Calculated properties

Compound	Symmetry	Functional	Remark	ΔE_mix vs. Fm-3m SrO and Fm-3m MgO [meV per atom]
Sr3MgO4	Pm-3m	GGA-PBE	doubtful: it includes the strain energy of another functional's geometry	212.2
SrMg3O4	Pm-3m	rigid-ion Morse (force field)	doubtful: the cell and its end members may not have kept one structure	337.5